{"formula": "Ir₄Si", "sg": "Cmmm", "xc": "DFT (r2SCAN)", "net magnetic moment μ [μB/atom]": 0.00}
{"formula": "Zn₂GeSiN₄", "sg": "I4̄", "xc": "hybrid DFT (HSE06)", "net magnetic moment μ [μB/atom]": 0.00}
{"formula": "rock-salt BaO", "sg": "Fm-3m", "xc": "hybrid DFT (HSE06)", "net magnetic moment μ [μB/atom]": 0.00}
{"formula": "LaTaSi2N4S", "sg": "P-6c2", "xc": "DFT (r2SCAN)", "net magnetic moment μ [μB/atom]": 0.00}
{"formula": "YNb5C6", "sg": "C2/m", "xc": "DFT (r2SCAN)", "net magnetic moment μ [μB/atom]": 0.00}
{"formula": "Y3Ga3Cr2O12", "sg": "Ia-3d", "xc": "DFT (r2SCAN)", "remark": "the magnetic order is undecided", "net magnetic moment μ [μB/atom]": 0.00}
{"formula": "Ta₅VRe₄", "sg": "P4/mmm", "xc": "DFT-PBEsol", "net magnetic moment μ [μB/atom]": 0.00}
{"formula": "cesium superoxide", "sg": "Immm", "xc": "HSE06+D3", "remark": "the magnetic order is undecided", "net magnetic moment μ [μB/atom]": 0.33}